Calculated properties

| crystal | space group | case | functional | remark | net magnetization [μB/atom] |
|---|---|---|---|---|---|
| PdPt₂Fe₈Mn | Amm2 | shear strain of +2.25% between the [001] and [010] directions | EV93 | not the ground state | 2.26 |